First-principles data

HSE06 on r²SCAN geometries run on amorphous indium gallium oxide with an atomic In:Ga ratio of 1:2, In atom (bonded to 6 O; to 5 O without the defect; 2.01 Å from the defect) at an O vacancy with two H 3.5 and 4.1 Å away (charge 0; as two H on metals; the missing O was bonded to 1 In and 2 Ga; the metals nearest to the vacant site are Ga at 2.0 Å, In at 2.0 Å, Ga at 2.3 Å, In at 3.0 Å and In at 3.5 Å) (remark: such values missed their lab check, which had only other elements; a learned potential made the glass) finished: quadrupole coupling C_Q of ¹¹⁵In = -273 MHz
r²SCAN run on non-crystalline In–Ga–Zn oxide with [In]:[Ga]:[Zn] = 4:1:1, In atom (bonded to 6 O; 2.65 Å from the defect) at interstitial H (charge -1; as H on metal; nearest metals In at 1.9 Å, In at 2.0 Å, In at 2.7 Å, In at 2.9 Å and In at 3.5 Å) (remark: such values missed their lab check, which had only other elements; a learned potential made the glass; usually not the lowest form at this charge) finished: quadrupole coupling C_Q of ¹¹⁵In = 92 MHz, field-gradient asymmetry η = 0.62